{"compound": "α-cristobalite SiO₂(101) surface with 2.4 OSi(CH3)3 and 2.4 OH groups per nm²", "system": "surface O atom (bonded to H and Si, and to Si of the adsorbate; 3.3 Å below the adsorbate-free surface's top heavy atom) beside intact adsorbed SiCl2, surface coverage 0.61 nm⁻²", "method": "PBEsol ΔSCF on r2SCAN+rVV10 geometries", "remark": "its lab check passed, but had no case like this; one of several forms of this termination; at best metastable, as a reacted form is lower", "O 1s binding energy (referenced to the vacuum level of the adsorbate-free surface, calibrated to one measured line) [eV]": 538.82, "O 1s binding energy shift relative to the substrate peak [eV]": 1.60}